| crystal | space group | functional | atomic volume [A^3/atom] |
|---|---|---|---|
| ordered Sn0.25Si0.75 | R3 | DFT (PBEsol) | 23.1 |